* AlGaIn4Sb6 in P3m1, No. 156: r2SCAN (remark: without LO-TO splitting) highest-frequency Γ mode without LO–TO splitting 309 cm^-1
* B2 YZn in Pm-3m: RPBE (remark: without LO-TO splitting) highest-frequency Γ mode without LO–TO splitting 135 cm^-1